Simulation summary

Within PBEsol, CdMgS3Zn in P1 is found to have a static dielectric constant of 8.4.
BiLaRb2S4 in P2/m was studied in HSE06, where its formation energy equals -1.44 eV/atom.
Cl3CuF3LiSr in P1 was studied in SevenNet-0 (machine-learned potential) (remark: not the ground state), where its shear modulus (Hill average) equals 10.75 GPa, its Young's modulus (Hill average) equals 29.14 GPa, its highest zone-centre vibration of the computed cell equals 352.6 cm⁻¹, its Poisson's ratio (Hill average) equals 0.355, its longitudinal speed of sound in a polycrystal equals 3.782 km/s and its transverse speed of sound in a polycrystal equals 1.791 km/s.
Ag2SSeSnTe in Cc was studied in HSE06, where its mean electron effective mass equals 0.12 m_e.
CdPb3Se3Te in R3m was studied in r2SCAN+rVV10, where its volume equals 28.4 Å³/atom.
Within PBEsol, AlBaO8Sb2 in P-3m1 is found to have a lowest optical phonon at the zone centre (negative if imaginary) of -75.51 cm⁻¹.
Within HSE06, BeCdGeS3O in P1 is found to have an energy of mixing from BeCdGeO4 and BeCdGeS4 in the I-4 structure of 37.50 meV/atom.
Within TM, NaFeO6Cl in P312 is found to have a largest spin moment on one atom of 1.621 μB.
Ag2GeHgS2Te2 in Fmm2 was studied in PET-OMAD-S (machine-learned potential), where its shear modulus (Hill average) equals 12.45 GPa, its Young's modulus (Hill average) equals 34.46 GPa, its Poisson's ratio (Hill average) equals 0.384, its longitudinal speed of sound in a polycrystal equals 3.244 km/s, its transverse speed of sound in a polycrystal equals 1.407 km/s and its elastic Debye temperature equals 158.3 K.
PtTa5 in Cmmm was studied in PBEsol (remark: without LO-TO splitting), where its highest zone-center phonon frequency equals 188 cm-1.
Within r²SCAN, Cu2Ir in P-3m1 (remark: without LO-TO splitting) is found to have a highest zone-center phonon frequency of 252 cm-1.
Within SCAN+rVV10, MgO3V in Cmcm (ε_[001] = -2%, uniaxial) is found to have a largest spin moment on one atom of 1.013 μB.
Ag3Pt in Pm-3m (ε_[001] = -1%, uniaxial) was studied in rSCAN, where its density of states within about 0.2 eV of the Fermi level equals 0.293 states/eV per atom, its mean Fermi velocity equals 9.764 10⁵ m/s, its energy relative to the unstrained cell equals 0.439 meV/atom and its uniaxial stress, positive in tension equals -0.714 GPa.
Within DD-r2SCANH, InGaAlAs3 in Imm2 is found to have a calculated band gap of 1.40 eV.
AuNaP2 in Cm was studied in AM05 (remark: doubtful: the gap is so narrow that the bands may be crossed or inverted), where its calculated smallest direct gap equals 1.292 eV.
When RhZr (phase not stated) is measured, the band gap is 0 eV (a metal, no gap). RhZr in Pnma was studied in LDA (VWN), where its calculated band gap equals 0.00 eV.
Na2Ag3Br5 in C2/m was studied in rev-vdW-DF2, where its calculated smallest direct gap equals 1.543 eV.
CrMo3TaZr in R3m (using the HfZrCrMo3 cell parameters) was studied in PET-OMat-S (machine-learned potential) (remark: without LO-TO splitting), where its highest zone-center phonon frequency equals 328 cm-1.
Within r2SCAN+rVV10+SOC, ordered CaZn0.5Hg0.5As in Cm is found to have an energy of mixing from CaZnAs and CaHgAs in the C2/m structure of -22.15 meV/atom.
Within PBEsol, ordered Mg0.25Cd0.75S0.5Se0.5 in R3m (at 3 GPa) (remark: without LO-TO splitting) is found to have a highest zone-center phonon frequency of 333 cm-1.
Within rev-vdW-DF2, Se4SnTi in P-3m1 is found to have a formation energy of -0.70 eV/atom.
Within LDA, Mg2O4Ti in C2/m (using the Mg2HfO4 cell parameters) is found to have a calculated smallest direct gap of 2.623 eV.
Within HSE06, ordered Hf3Mo0.5W0.5Co2 in I4/mmm (using the Al6MoWCo4 cell parameters) is found to have a density of states within about 0.4 eV of the Fermi level of 0.635 states/eV per atom.
Within HISS, ordered Si0.5Ge0.5C in Ama2 is found to have a calculated band gap of 0.00 eV.